At the r2SCAN+rVV10 level, rhombohedral Tl2BaS2 (No. 166) shows a mean electron mass of 0.54 electron masses.
At the r2SCAN+D4 level, AgH3F4 (R-3) shows a mean electron mass of 0.65 electron masses.
According to DFT (r2SCAN), orthorhombic InTe (No. 36) has a mean electron mass of 0.31 electron masses. As measured, InTe (tetragonal, I4/mcm) has an electron mass of 0.09 m_e.
At the DFT (r2SCAN) level, rhombohedral NaZn4P3 (No. 166) shows a mean electron mass of 0.30 electron masses.
According to DFT (r2SCAN), stannite Cu2MnSnSe4 (I-42m) has a mean electron mass of 0.10 electron masses.
At the r2SCAN+rVV10 level, cubic Cs2PdCl6 (No. 225) shows a mean electron mass of 0.93 electron masses.
According to DFT (r2SCAN), OsSbSe (P21/c) has a mean electron mass of 1.78 electron masses.
According to r2SCAN+U+rVV10, HgMnCl4 (R-3m) has a mean electron mass of 0.65 electron masses.
At the r2SCAN+U level, double perovskite Sr2CrSbO6 (No. 12) shows a mean electron mass of 0.73 electron masses.
At the DFT (r2SCAN) level, tetragonal PbZnO2 (No. 99) shows a mean electron mass of 0.53 electron masses.
According to DFT (r2SCAN), trigonal CdS (No. 156) has a mean electron mass of 0.17 electron masses. In experiments on CdS (wurtzite, P63mc), the electron mass is 0.205 m_e (single crystal, exciton magneto-absorption).
At the r2SCAN+D4 level, orthorhombic SbSBr (No. 59) shows a mean electron mass of 0.12 electron masses.
At the DFT (r2SCAN) level, Sn2SeS (P21/m) shows a mean electron mass of 0.24 electron masses.
According to r2SCAN+rVV10, orthorhombic CsSb2I7 (No. 42) has a mean electron mass of 0.24 electron masses.
According to r2SCAN+rVV10, Rb4PdBr2 (I-42d) has a mean electron mass of 1.07 electron masses.
At the DFT (r2SCAN) level, tetragonal Na6SnO5 (No. 107) shows a mean electron mass of 0.37 electron masses.